Calculated properties

At the RPBE on rescaled r²SCAN geometries level, a free-standing (111) slab, 0.66 nm thick, of Rh (space group Fm-3m) (slab of 3 atomic layers, ordered H adlayer (8 atoms/nm²) on the top surface, 300 K, transport along [1-21]) (remark: not checked against measurements; functionals differ widely on its moments) shows a ballistic conductance per unit width of 15.2 G₀/nm, a Sharvin conductance per unit area of 1.77 ×10¹⁵ S/m², a per-area ballistic conductance ratio (G/A)/(G/A)_bulk of 0.783, a fraction of bulk conductivity at the same constant scattering time of 0.502 and a ballistic conductance normalised by that of the bare film for the same transport direction of 0.893.

At the TASK level, a Ga vacancy containing extra H near the interface of amorphous Al2O3 on amorphous InGaZnO4 (in the amorphous InGaZnO4, 2.2 Å away from interface 1) (remark: one site in one model; the glass itself may hold the carrier; the passivant doesn't stay bonded at the defect; includes a wider rearrangement of the stack; an unsure charge correction; its depth differs with its charge; the same calculation in HSE06 missed its lab check) shows a (0/-2) charge transition level above the a-InGaZnO4 VBM of 0.72 eV.